InAl3As4 (P-43m), Ti on Al's site, an ordered alloy by HSE (remark: less sure for a partly filled d or f shell; this method missed its lab check) -> (1+/0) defect level above the top of the valence band 0.50 eV, (1+/0) defect level below the bottom of the conduction band 1.65 eV, (0/1−) defect level above the top of the valence band 1.59 eV, (0/1−) defect level below the bottom of the conduction band 0.56 eV
monoclinic As2Se3 (P21/c), vanadium (V, which isn't a vacancy) on As's site, on the 4e site with 3 Se neighbours at a mean 2.42 Å by HSE (remark: less sure for a partly filled d or f shell; this method missed its lab check) -> (1+/0) defect level above the top of the valence band 0.25 eV, (1+/0) defect level below the bottom of the conduction band 1.78 eV, (0/1−) defect level above the top of the valence band 1.29 eV, (0/1−) defect level below the bottom of the conduction band 0.75 eV